Computed values

Q: What does HSE06-D3(BJ)//r²SCAN+rVV10 with a ωB97M-V cluster correction give for the etch step (*O)3SiCl + HCl(g) + H2O(g) → (*O)2SiCl2 + *OH + H2O(g) (HCl breaking the Si-O back bond, with H2O as the proton's relay) on α-cristobalite SiO2(101) with 4.9 single silanols per nm² (1.63 nm² cell) (remark: r2SCAN+rVV10 missed its lab check on barriers; a better way to the gas may need less; a higher saddle may lie on the way; a lower path may exist; a proton is already shared or passed in the adsorbed state)?
A: The effective barrier (largest energy rise from an earlier to a later state along the pathway, including desorption) is 2.28 eV.